Relaxed structures from a DFT study of an In dangling bond (backed by two P and one O) near the interface of HfO2 on In-terminated InP(001)

They can include metastable forms and reference structures, such as a clean host or a free molecule. Learned potentials proposed many of the starting structures, and made any amorphous part.

A reaction's end (FH2Hf40In48O91P40, net moment 1 μB), relaxed in r2SCAN:
222
Lattice="11.8136 0 0 0 11.8136 0 -0.8021 0.7051 27.9106" pbc="T T T"
In 9.189 5.55 0.12
O 1.279 1.646 0.229
In 11.717 8.779 0.245
In 5.295 9.272 0.219
In 8.701 0.637 0.656
In 11.658 3.282 0.77
In 2.729 0.157 1.116
P 7.164 4.55 1.475
P 10.062 7.472 1.623
P 4.057 7.592 1.631
P 7.198 10.577 1.58
P 1.446 4.944 1.71
P 4.312 1.946 1.809
P 1.061 10.374 1.959
P 10.168 1.856 2.212
In 5.689 6.102 2.995
In 8.608 9.028 3.124
In 5.712 0.255 3.2
In 11.598 6.14 3.224
In 2.716 3.376 3.26
In 2.702 8.969 3.33
In 8.451 3.324 3.362
In 11.566 0.151 3.482
P 7.096 7.574 4.592
P 1.301 1.749 4.714
P 10.063 4.726 4.743
P 4.261 4.76 4.706
P 4.205 10.565 4.666
P 7.105 1.694 4.774
P 1.19 7.579 4.803
P 10 10.465 4.757
In 5.653 9.042 6.148
In 2.728 0.231 6.196
In 8.588 0.189 6.231
In 5.616 3.206 6.209
In 11.531 3.164 6.177
In 2.72 6.127 6.229
In 8.557 6.173 6.2
In 11.53 9.069 6.257
P 1.189 4.653 7.649
P 4.154 1.73 7.683
P 10.086 1.659 7.679
P 7.1 4.663 7.692
P 4.166 7.624 7.697
P 10.04 7.601 7.702
P 7.119 10.498 7.667
P 1.21 10.582 7.675
In 8.585 3.142 9.126
In 2.64 3.196 9.145
In 5.639 12.014 9.08
In 5.601 6.117 9.194
In 11.529 6.117 9.151
In 2.643 9.073 9.168
In 8.586 9.051 9.203
In 11.534 11.999 9.215
P 7.11 1.63 10.585
P 1.181 1.741 10.643
P 10.054 4.619 10.592
P 4.155 10.585 10.565
P 4.043 4.69 10.672
P 1.147 7.606 10.657
P 7.11 7.566 10.667
P 10.107 10.45 10.709
In 5.545 3.099 11.964
In 5.601 9.102 12.037
In 2.694 12.064 12.029
In -0.24 3.274 12.132
In 8.585 6.028 12.116
In 8.561 11.923 12.074
In 2.529 6.149 12.227
In -0.323 8.928 12.319
P 10.022 1.702 13.438
P 6.997 4.528 13.446
P 1.326 10.559 13.515
P 4.171 1.665 13.599
P 4.112 7.728 13.553
P 7.048 10.507 13.59
P 9.995 7.341 13.747
P 0.959 4.8 13.785
In 2.83 3.447 14.745
In 11.375 11.882 14.711
In 8.319 2.899 14.844
In 5.614 6.133 14.797
In 8.405 8.888 14.998
In 2.962 9.393 15.098
In 5.762 12.112 15.087
O 10.187 10.202 15.175
O 3.982 5.082 15.616
In 11.007 6.005 15.786
O 7.224 1.498 15.939
O 9.491 4.318 15.893
O 7.091 7.168 15.886
O 4.46 10.635 16.037
H 2.12 8.937 16.526
O -0.413 7.941 16.741
O 2.493 3.085 16.798
O -0.188 11.829 16.777
O 0.934 5.645 17.148
Hf 10.703 9.867 17.055
O 8.607 9.051 17.156
Hf 3.106 5.114 17.441
O 5.042 1.166 17.608
O 6.973 3.627 17.695
Hf 8.905 4.095 17.786
O 6.801 11.247 17.779
O 9.097 2.055 17.918
O 10.241 5.766 17.937
O 2.973 7.119 17.856
Hf 7.17 7.404 17.868
O -0.035 2.812 17.983
Hf 4.819 10.868 17.973
Hf 7.09 1.524 18.144
Hf 3.365 2.018 18.239
Hf 0.955 7.551 18.239
O 5.803 8.812 18.261
O 9.732 11.14 18.312
Hf 10.914 1.078 18.393
O 4.368 3.854 18.359
O 5.449 6.313 18.355
O 0.573 9.548 18.354
O 2.908 11.787 18.433
Hf 0.049 4.548 18.812
O 7.823 5.605 18.939
Hf 8.088 10.182 19.014
O 2.018 4.85 19.227
Hf 5.964 4.559 19.435
Hf 4.229 7.668 19.419
O 8.485 7.982 19.395
O 3.965 9.776 19.544
O 9.903 4.136 19.6
O 0.435 11.897 19.636
Hf 1.853 10.434 19.688
O 6.281 2.581 19.845
O -0.233 6.863 19.898
O 7.703 12.263 19.896
Hf 9.492 6.333 20.014
O 2.124 8.185 19.96
O 3.053 2.475 20.16
O 10.37 1.48 20.522
O 4.125 5.637 20.495
O 6.783 9.805 20.614
O 9.488 10.129 20.596
O 4.974 12.098 20.653
O 0.276 4.059 20.808
Hf 2.285 4.29 21.181
Hf 10.931 11.46 21.267
Hf 6.731 1.376 21.396
O 4.839 8.005 21.385
O 0.517 9.886 21.36
Hf 4.966 10.217 21.445
Hf 10.207 3.276 21.463
O 6.458 4.978 21.471
O 2.806 11.075 21.517
O 9.265 5.196 21.716
Hf 0.953 7.782 21.712
Hf 3.334 1.242 21.752
O 8.207 2.715 22.054
Hf 8.201 9.865 22.105
O 1.922 2.653 22.319
Hf 4.984 6.136 22.311
O 1.787 5.976 22.365
O 4.96 2.066 22.524
O 8.218 7.937 22.47
O 6.688 11.362 22.604
O 0.411 12.247 22.644
O -0.504 7.71 22.941
O 9.661 11.18 22.853
O 3.855 4.522 23.035
O 2.262 8.747 22.995
Hf 7.816 4.59 23.139
O 11.139 3.357 23.273
Hf 1.595 10.668 23.288
O 4.591 10.19 23.43
O 2.73 0.774 23.784
O 6.504 6.07 23.82
Hf 0.719 2.032 23.94
O 4.01 6.801 24.094
O 8.042 9.79 24.229
O 6.462 3.304 24.267
O 9.074 5.895 24.274
Hf 4.515 2.989 24.366
Hf 2.211 5.652 24.4
O -0.082 10 24.352
Hf 8.05 7.701 24.46
O 8.872 3.388 24.628
Hf 6.262 10.81 24.633
O 2.132 3.566 24.675
O 10.824 0.852 24.793
O 0.168 5.859 24.785
O 5.982 8.464 24.752
Hf 3.699 8.798 24.769
Hf 9.836 10.756 24.836
Hf -0.129 8.002 24.907
O 5.291 0.914 24.986
Hf 10.415 4.606 25.108
O 2.429 10.363 25.135
O 7.94 12.005 25.193
O 1.952 7.567 25.275
O 9.785 8.512 25.39
Hf 7.634 2.106 25.51
Hf 5.485 6.558 25.675
O -0.128 3.152 25.846
Hf 3.412 12.08 25.777
O 4.852 4.651 25.863
O 1.397 1.164 25.967
O 4.79 10.415 26.078
O 7.347 6.792 26.342
O 3.677 2.377 26.352
O 4.16 7.761 26.633
Hf -0.699 1.177 26.682
Hf 1.808 3.232 26.667
O 2.183 5.19 26.707
O 10.454 11.069 26.859
O 9.236 1.864 26.961
F 7.51 9.819 26.958
O 9.877 5.011 27.079
O 0.236 8.197 27.056
O 6.655 2.44 27.255
In 2.035 7.157 27.504
H 7.287 10.317 27.74
In 5.01 3.62 27.764
O 3.187 11.618 27.762

A reaction's end (FH2Hf40In48O91P40, net moment 1 μB), relaxed in r2SCAN:
222
Lattice="11.8136 0 0 0 11.8136 0 -0.8021 0.7051 27.9106" pbc="T T T"
In 9.141 5.59 0.149
In 5.444 9.284 0.144
O 1.318 1.635 0.243
In 11.679 8.797 0.205
In 8.801 0.414 0.585
H 9.333 10.506 0.749
In 11.636 3.224 0.755
In 2.761 0.136 1.105
P 7.167 4.505 1.495
P 10.065 7.474 1.64
P 4.113 7.618 1.595
P 1.423 4.913 1.69
P 4.328 1.926 1.848
P 7.041 10.516 1.777
P 1.066 10.362 1.94
P 10.117 1.809 2.177
In 5.674 6.089 2.973
In 2.692 3.359 3.248
In 11.611 6.121 3.223
In 8.563 8.972 3.155
In 5.686 0.292 3.313
In 2.72 8.952 3.286
In 11.556 0.149 3.441
In 8.462 3.287 3.365
P 7.079 7.511 4.624
P 1.29 1.725 4.71
P 4.253 4.742 4.687
P 10.068 4.708 4.742
P 9.998 10.443 4.726
P 4.173 10.543 4.699
P 7.12 1.71 4.833
P 1.205 7.575 4.784
In 2.703 0.22 6.211
In 11.534 3.148 6.172
In 5.606 3.217 6.225
In 2.722 6.117 6.213
In 8.562 6.135 6.215
In 5.648 9.021 6.151
In 11.529 9.056 6.23
In 8.601 11.969 6.228
P 1.195 4.641 7.638
P 10.091 1.638 7.676
P 4.147 1.719 7.681
P 7.098 4.651 7.715
P 4.163 7.605 7.699
P 10.047 7.589 7.689
P 7.12 10.477 7.663
P 1.194 10.559 7.678
In 8.586 3.117 9.131
In 2.638 3.186 9.143
In 11.534 6.107 9.142
In 5.64 12.002 9.072
In 5.603 6.114 9.209
In 8.591 9.032 9.199
In 2.64 9.059 9.169
In 11.534 11.986 9.223
P 7.106 1.611 10.585
P 1.184 1.729 10.64
P 10.058 4.607 10.579
P 4.156 10.573 10.557
P 4.045 4.676 10.669
P 1.148 7.591 10.656
P 7.116 7.56 10.671
P 10.103 10.436 10.71
In 5.547 3.088 11.969
In 5.607 9.101 12.04
In 2.7 12.054 12.029
In -0.236 3.266 12.128
In 8.592 6.014 12.115
In 8.557 11.909 12.083
In 2.534 6.138 12.229
In -0.317 8.919 12.323
P 10.021 1.698 13.428
P 7.003 4.518 13.442
P 4.12 7.718 13.545
P 1.331 10.55 13.511
P 4.173 1.655 13.601
P 7.04 10.506 13.601
P 9.995 7.336 13.743
P 0.964 4.789 13.776
In 11.374 11.876 14.7
In 8.324 2.892 14.85
In 2.833 3.44 14.752
In 5.622 6.125 14.798
In 8.407 8.888 15.006
In 2.974 9.384 15.097
In 5.759 12.115 15.118
O 10.189 10.198 15.167
O 3.988 5.076 15.607
In 10.998 6.012 15.799
O 7.234 1.494 15.941
O 9.487 4.32 15.885
O 7.094 7.164 15.883
O 4.46 10.623 16.043
H 2.098 8.896 16.492
O -0.418 7.946 16.737
O 2.501 3.082 16.8
O -0.187 11.834 16.76
O 0.941 5.657 17.134
Hf 10.71 9.874 17.054
O 8.612 9.053 17.153
Hf 3.123 5.12 17.444
O 5.055 1.163 17.59
O 6.98 3.62 17.705
Hf 8.912 4.089 17.787
O 6.809 11.246 17.789
O 9.096 2.049 17.916
O -0.063 2.837 17.949
O 10.24 5.764 17.919
O 2.987 7.122 17.852
Hf 7.167 7.399 17.871
Hf 4.829 10.859 17.984
Hf 7.096 1.52 18.171
Hf 3.385 2.018 18.239
Hf 0.969 7.559 18.226
O 5.797 8.808 18.251
O 0.59 9.556 18.332
O 9.747 11.141 18.32
Hf 10.922 1.09 18.381
O 4.383 3.856 18.353
O 5.451 6.31 18.37
O 2.923 11.789 18.426
Hf 0.052 4.559 18.804
O 7.828 5.602 18.937
Hf 8.097 10.175 19.026
O 2.025 4.848 19.209
Hf 5.974 4.552 19.448
Hf 4.233 7.678 19.432
O 8.483 7.977 19.388
O 3.971 9.779 19.549
O 9.906 4.153 19.603
O 0.447 11.909 19.612
Hf 1.862 10.443 19.683
O 6.286 2.574 19.862
O -0.23 6.86 19.876
O 7.714 12.261 19.911
Hf 9.495 6.333 20.011
O 2.125 8.185 19.951
O 3.069 2.479 20.155
O 10.377 1.499 20.497
O 4.123 5.618 20.511
O 6.783 9.795 20.603
O 9.483 10.112 20.596
O 4.982 12.107 20.662
O 0.286 4.063 20.791
Hf 2.296 4.296 21.168
Hf 10.919 11.469 21.233
O 0.508 9.892 21.331
Hf 6.746 1.363 21.432
O 4.838 7.999 21.391
Hf 10.215 3.285 21.468
O 6.47 4.99 21.475
Hf 4.988 10.229 21.478
O 2.809 11.085 21.507
O 9.28 5.216 21.722
Hf 0.946 7.786 21.701
Hf 3.349 1.25 21.756
O 8.221 2.732 22.052
Hf 8.185 9.884 22.119
O 1.937 2.671 22.309
Hf 4.987 6.134 22.325
O 1.788 5.978 22.355
O 4.973 2.062 22.549
O 8.181 7.953 22.493
O 6.68 11.35 22.599
O 0.4 12.272 22.6
O 9.658 11.211 22.817
O -0.512 7.704 22.929
O 2.248 8.752 22.965
O 3.874 4.517 23.067
Hf 7.831 4.614 23.141
Hf 1.566 10.68 23.245
O -0.654 3.381 23.267
O 4.603 10.171 23.445
O 2.707 0.78 23.765
O 6.495 6.054 23.837
Hf 0.725 2.049 23.914
O 3.998 6.796 24.108
O 8.057 9.813 24.236
O 6.489 3.288 24.284
O 9.068 5.93 24.297
O -0.127 10.009 24.292
Hf 4.546 2.984 24.392
Hf 2.191 5.665 24.387
Hf 8.03 7.736 24.485
O 8.907 3.434 24.608
O 2.123 3.581 24.679
O 10.859 0.89 24.767
O 0.153 5.881 24.793
O 5.987 8.446 24.774
Hf 3.665 8.815 24.75
Hf 6.278 10.81 24.781
Hf 9.825 10.811 24.802
Hf -0.153 8.032 24.895
O 5.244 0.877 25.023
O 8.023 12.126 25.008
O 2.336 10.372 25.091
Hf 10.402 4.657 25.159
O 1.925 7.586 25.255
O 9.776 8.527 25.433
Hf 7.71 2.141 25.522
Hf 5.47 6.552 25.684
Hf 3.36 12.061 25.76
O -0.135 3.208 25.893
O 4.93 4.614 25.935
O 1.397 1.198 25.958
O 4.601 10.34 26.006
O 3.673 2.386 26.379
O 7.327 6.818 26.374
O 4.138 7.737 26.636
Hf -0.655 1.191 26.66
Hf 1.817 3.268 26.667
O 2.201 5.221 26.697
F 6.971 10.441 26.696
O 10.492 11.091 26.815
O 9.304 1.93 26.945
O 9.822 5.051 27.138
O 0.236 8.211 27.061
O 6.688 2.278 27.3
In 2.057 7.195 27.477
In 5.071 3.503 27.78
O 3.222 11.61 27.763

A reaction's end (FH2Hf40In48O91P40, net moment 1 μB), relaxed in r2SCAN:
222
Lattice="11.8136 0 0 0 11.8136 0 -0.8021 0.7051 27.9106" pbc="T T T"
In 9.153 5.599 0.137
O 1.292 1.658 0.233
In 5.599 9.281 0.232
In 11.745 8.778 0.257
In 8.72 0.633 0.68
In 11.678 3.309 0.785
In 2.791 0.122 1.108
P 7.161 4.554 1.484
P 10.071 7.495 1.623
P 4.145 7.668 1.58
P 1.467 4.975 1.711
P 7.203 10.704 1.693
P 4.308 1.942 1.85
P 1.078 10.39 1.949
P 10.188 1.887 2.215
In 5.693 6.145 2.979
In 8.607 9.071 3.103
In 11.616 6.18 3.225
In 5.75 0.303 3.275
In 2.722 3.403 3.271
In 2.759 8.985 3.294
In 8.468 3.349 3.373
In 11.587 0.177 3.478
P 7.113 7.601 4.581
P 1.313 1.773 4.717
P 4.278 4.792 4.698
P 10.084 4.759 4.738
P 10.019 10.487 4.747
P 4.209 10.597 4.676
P 7.127 1.756 4.824
P 1.225 7.62 4.783
In 5.662 9.062 6.138
In 8.608 0.207 6.231
In 2.736 0.253 6.202
In 11.539 3.188 6.174
In 5.622 3.257 6.23
In 2.731 6.154 6.22
In 8.569 6.203 6.189
In 11.552 9.096 6.244
P 1.201 4.676 7.642
P 10.099 1.683 7.678
P 4.162 1.757 7.685
P 7.117 4.704 7.7
P 4.177 7.645 7.692
P 10.059 7.626 7.69
P 7.128 10.517 7.66
P 1.218 10.605 7.677
In 2.643 3.216 9.143
In 8.589 3.161 9.119
In 11.535 6.135 9.143
In 5.646 12.032 9.072
In 5.605 6.141 9.195
In 2.648 9.088 9.161
In 8.595 9.066 9.192
In 11.538 12.018 9.212
P 7.116 1.646 10.579
P 1.183 1.758 10.643
P 10.059 4.635 10.586
P 4.158 10.601 10.558
P 4.048 4.707 10.669
P 1.152 7.62 10.652
P 7.117 7.585 10.664
P 10.111 10.464 10.702
In 5.546 3.109 11.952
In 5.6 9.114 12.028
In 2.691 12.072 12.022
In -0.245 3.284 12.13
In 8.584 6.038 12.11
In 8.562 11.931 12.063
In 2.525 6.158 12.22
In -0.327 8.934 12.308
P 10.021 1.703 13.439
P 6.997 4.531 13.442
P 4.111 7.736 13.545
P 1.321 10.566 13.512
P 4.172 1.672 13.587
P 7.052 10.51 13.582
P 9.992 7.348 13.745
P 0.953 4.81 13.784
In 2.824 3.447 14.725
In 11.365 11.876 14.715
In 8.305 2.889 14.836
In 5.606 6.134 14.784
In 8.394 8.885 14.995
In 2.953 9.393 15.089
In 5.754 12.107 15.063
O 10.17 10.202 15.187
O 3.977 5.081 15.608
In 11.002 5.994 15.768
O 7.213 1.484 15.94
O 9.484 4.303 15.892
O 7.08 7.168 15.886
O 4.456 10.633 16.033
H 2.116 8.942 16.523
O -0.428 7.932 16.748
O 2.482 3.076 16.782
O -0.211 11.817 16.786
O 0.919 5.631 17.146
Hf 10.684 9.853 17.061
O 8.592 9.046 17.166
Hf 3.088 5.098 17.421
O 5.027 1.154 17.616
O 6.961 3.612 17.687
Hf 8.893 4.082 17.777
O 2.953 7.105 17.845
O 6.791 11.231 17.797
O 9.09 2.039 17.917
O 10.23 5.754 17.937
Hf 7.162 7.398 17.864
O -0.022 2.786 17.992
Hf 4.806 10.862 17.965
Hf 7.079 1.51 18.136
Hf 3.345 2.009 18.23
Hf 0.94 7.539 18.238
O 4.353 3.841 18.344
O 5.436 6.302 18.342
O 5.792 8.801 18.272
Hf 10.903 1.065 18.397
O 0.562 9.539 18.358
O 9.732 11.114 18.352
O 2.892 11.776 18.439
Hf 0.041 4.53 18.802
O 7.81 5.595 18.923
Hf 8.078 10.169 19.038
O 2.008 4.832 19.219
Hf 5.948 4.547 19.417
Hf 4.214 7.653 19.394
O 8.472 7.972 19.406
O 3.946 9.761 19.534
O 9.896 4.113 19.589
Hf 1.835 10.422 19.688
O 0.425 11.889 19.652
O 6.261 2.572 19.832
O -0.243 6.853 19.897
O 7.694 12.259 19.903
Hf 9.489 6.317 19.987
O 2.11 8.17 19.963
O 3.038 2.458 20.155
O 10.355 1.47 20.529
O 4.114 5.595 20.484
O 6.771 9.807 20.65
O 9.461 10.111 20.637
O 4.966 12.077 20.674
O 0.268 4.054 20.805
Hf 2.275 4.275 21.172
O 4.833 7.969 21.347
Hf 10.909 11.451 21.271
Hf 6.719 1.387 21.387
O 0.502 9.878 21.366
Hf 4.937 10.171 21.427
Hf 10.205 3.269 21.46
O 6.454 4.962 21.464
O 2.81 11.043 21.537
Hf 3.326 1.226 21.75
O 9.254 5.194 21.695
Hf 0.943 7.77 21.719
O 8.2 2.722 22.054
Hf 8.177 9.883 22.152
O 1.919 2.644 22.322
Hf 4.974 6.112 22.286
O 1.793 5.968 22.366
O 4.943 2.073 22.517
O 8.181 7.957 22.523
O 6.697 11.424 22.629
O 0.387 12.239 22.648
O 9.641 11.195 22.875
O -0.51 7.701 22.957
O 2.238 8.737 23.006
O 3.851 4.525 23.063
Hf 7.817 4.584 23.124
O 11.139 3.338 23.264
Hf 1.567 10.659 23.284
O 4.709 9.988 23.422
O 2.722 0.742 23.778
O 6.503 6.097 23.803
Hf 0.709 2.027 23.942
O 4.061 6.825 24.082
O 9.118 5.884 24.229
O 6.46 3.3 24.279
O 8.019 9.801 24.293
Hf 4.501 2.954 24.376
Hf 2.222 5.635 24.401
O -0.107 9.991 24.361
Hf 8.138 7.655 24.494
O 8.883 3.41 24.626
Hf 6.244 10.934 24.606
O 2.142 3.542 24.68
O 10.813 0.846 24.816
O 0.181 5.842 24.782
Hf 3.659 8.779 24.837
Hf -0.105 7.993 24.922
Hf 9.837 10.768 24.855
O 5.252 0.923 24.961
Hf 10.425 4.607 25.146
O 6.093 8.471 25.064
O 2.399 10.346 25.128
O 1.953 7.546 25.268
O 7.92 12.024 25.267
O 9.796 8.48 25.431
Hf 7.667 2.145 25.547
Hf 5.47 6.399 25.664
O -0.12 3.136 25.835
Hf 3.376 12.056 25.822
O 4.813 4.555 25.884
O 1.383 1.131 25.988
H 6.273 8.71 26.031
O 4.759 10.41 26.011
O 7.368 6.599 26.274
O 3.659 2.334 26.377
O 4.152 7.629 26.594
Hf -0.689 1.172 26.712
Hf 1.812 3.225 26.679
O 2.175 5.182 26.699
O 10.432 11.069 26.874
O 9.258 1.899 26.978
O 9.884 5.042 27.095
O 0.273 8.208 27.055
O 6.665 2.447 27.269
F 6.615 9.082 27.475
In 2.061 7.141 27.551
In 5.003 3.566 27.831
O 3.273 11.585 27.783

A reaction's end (FH2Hf40In48O91P40, net moment 1 μB), relaxed in r2SCAN:
222
Lattice="11.8136 0 0 0 11.8136 0 -0.8021 0.7051 27.9106" pbc="T T T"
In 9.17 5.582 0.14
In 5.237 9.088 0.102
H 8.286 9.276 0.051
O 1.302 1.583 0.245
In 11.711 8.893 0.334
In 8.793 0.4 0.644
In 11.602 3.181 0.757
P 7.471 10.022 0.963
In 2.82 0.125 1.118
F 10.258 10.687 1.26
P 7.174 4.549 1.489
P 10.164 7.383 1.649
P 1.408 4.848 1.689
P 4.009 7.522 1.652
P 4.345 1.954 1.808
P 1.214 10.337 2.018
P 10.055 1.85 2.212
In 5.678 6.086 2.994
In 8.636 8.955 3.013
In 5.767 0.246 3.225
In 2.696 3.321 3.257
In 11.649 6.07 3.257
In 11.498 11.892 3.333
In 8.431 3.338 3.401
In 2.772 8.926 3.398
P 7.093 7.577 4.564
P 1.243 1.691 4.659
P 4.238 4.737 4.69
P 9.946 10.434 4.691
P 4.214 10.572 4.716
P 7.088 1.735 4.835
P 10.064 4.72 4.773
P 1.192 7.559 4.821
In 5.668 9.042 6.149
In 2.679 0.227 6.178
In 8.582 0.176 6.201
In 11.535 3.127 6.157
In 5.585 3.224 6.24
In 2.719 6.109 6.234
In 8.541 6.182 6.19
In 11.488 9.068 6.215
P 1.182 4.629 7.64
P 10.081 1.637 7.668
P 4.12 1.717 7.677
P 7.09 4.68 7.702
P 4.171 7.616 7.69
P 10.027 7.602 7.694
P 7.127 10.495 7.669
P 1.173 10.565 7.659
In 8.578 3.133 9.105
In 2.627 3.185 9.147
In 11.521 6.108 9.128
In 2.628 9.067 9.143
In 5.625 12.01 9.06
In 5.598 6.127 9.206
In 8.584 9.049 9.204
In 11.524 11.989 9.21
P 4.14 10.578 10.547
P 7.097 1.628 10.57
P 1.167 1.732 10.642
P 10.046 4.613 10.575
P 1.138 7.597 10.642
P 4.036 4.687 10.665
P 7.107 7.572 10.675
P 10.099 10.449 10.713
In 5.543 3.101 11.957
In 5.587 9.108 12.032
In 2.687 12.058 12.019
In -0.249 3.275 12.124
In 8.582 6.023 12.108
In 8.551 11.93 12.067
In 2.522 6.149 12.218
In -0.324 8.924 12.31
P 10.01 1.709 13.435
P 6.99 4.532 13.442
P 4.104 7.728 13.547
P 1.318 10.557 13.508
P 4.163 1.667 13.586
P 7.041 10.51 13.582
P 9.989 7.341 13.739
P 0.955 4.799 13.774
In 2.826 3.449 14.74
In 11.366 11.885 14.701
In 8.316 2.914 14.848
In 5.607 6.136 14.798
In 8.399 8.891 14.993
In 2.956 9.396 15.092
In 5.761 12.123 15.073
O 10.181 10.204 15.166
O 3.974 5.086 15.612
In 10.992 6.016 15.792
O 7.214 1.511 15.932
O 9.484 4.335 15.898
O 7.085 7.173 15.886
O 4.456 10.647 16.018
H 2.126 8.959 16.531
O -0.418 7.948 16.736
O 2.482 3.089 16.794
O -0.198 11.84 16.766
Hf 10.697 9.877 17.048
O 0.916 5.649 17.145
O 8.601 9.059 17.149
Hf 3.088 5.116 17.435
O 5.032 1.177 17.601
O 6.964 3.645 17.69
Hf 8.894 4.112 17.795
O 6.791 11.259 17.767
O 9.087 2.071 17.912
O 10.227 5.782 17.943
O 2.961 7.123 17.85
Hf 7.163 7.412 17.87
O -0.047 2.829 17.983
Hf 4.81 10.877 17.953
Hf 7.079 1.54 18.137
Hf 3.356 2.026 18.239
Hf 0.943 7.554 18.245
O 5.795 8.822 18.253
O 0.562 9.551 18.348
O 9.721 11.154 18.297
Hf 10.903 1.093 18.385
O 4.355 3.868 18.359
O 5.441 6.324 18.362
O 2.9 11.793 18.42
Hf 0.035 4.562 18.82
O 7.81 5.616 18.956
Hf 8.081 10.197 19.002
O 2.005 4.876 19.229
Hf 5.947 4.575 19.449
Hf 4.217 7.674 19.417
O 8.476 7.996 19.392
O 3.954 9.783 19.526
O 9.892 4.153 19.613
O 0.423 11.904 19.619
Hf 1.841 10.443 19.679
O 6.275 2.599 19.838
O -0.247 6.87 19.905
O 7.695 12.281 19.883
Hf 9.476 6.346 20.031
O 2.115 8.189 19.958
O 3.037 2.486 20.157
O 10.369 1.502 20.516
O 4.124 5.628 20.509
O 6.779 9.819 20.605
O 9.486 10.145 20.583
O 4.969 12.119 20.646
O 0.273 4.069 20.812
Hf 2.282 4.308 21.185
Hf 10.929 11.482 21.258
Hf 6.732 1.401 21.391
O 4.831 8.006 21.375
O 0.512 9.897 21.354
Hf 4.952 10.228 21.408
Hf 10.21 3.293 21.479
O 6.455 4.989 21.49
O 2.798 11.094 21.493
O 9.263 5.207 21.735
Hf 0.945 7.787 21.724
Hf 3.339 1.261 21.756
O 8.208 2.727 22.062
Hf 8.199 9.883 22.09
O 1.933 2.678 22.329
Hf 4.981 6.142 22.329
O 1.791 5.984 22.379
O 4.968 2.094 22.521
O 8.229 7.952 22.455
O 6.696 11.399 22.583
O 0.41 12.272 22.627
O 9.643 11.217 22.832
O -0.497 7.704 22.96
O 2.262 8.753 22.992
O 3.871 4.534 23.068
Hf 7.818 4.592 23.166
O -0.665 3.386 23.288
Hf 1.592 10.684 23.266
O 4.583 10.191 23.38
O 2.727 0.772 23.765
O 6.5 6.074 23.844
Hf 0.724 2.051 23.941
O 4.005 6.808 24.13
O 8.028 9.817 24.217
O 6.487 3.297 24.308
O 9.061 5.905 24.3
O -0.088 10.007 24.304
Hf 4.543 3.004 24.385
Hf 2.194 5.668 24.432
Hf 8.042 7.722 24.444
O 8.891 3.394 24.643
Hf 6.24 10.852 24.575
O 2.128 3.582 24.698
O 5.99 8.476 24.735
Hf 3.693 8.819 24.747
O 10.826 0.886 24.773
O 0.154 5.887 24.825
Hf 9.849 10.773 24.808
Hf -0.136 8.033 24.937
O 5.272 0.925 24.95
O 2.414 10.376 25.117
Hf 10.405 4.623 25.151
O 1.948 7.59 25.313
O 7.923 11.973 25.282
O 9.763 8.542 25.368
Hf 7.679 2.099 25.564
Hf 5.484 6.584 25.7
Hf 3.414 12.084 25.767
O 1.409 1.189 25.942
O -0.128 3.186 25.899
O 4.903 4.663 25.927
O 4.782 10.416 25.989
O 3.691 2.381 26.364
O 7.342 6.875 26.372
Hf -0.662 1.151 26.676
Hf 1.817 3.239 26.694
O 2.192 5.207 26.704
O 4.19 7.844 26.654
O 10.573 11.031 26.76
O 9.288 1.856 26.976
O 9.818 5.015 27.12
O 0.17 8.231 27.082
O 6.693 2.362 27.287
In 1.913 7.137 27.554
O 3.222 11.556 27.734
In 5.077 3.569 27.787
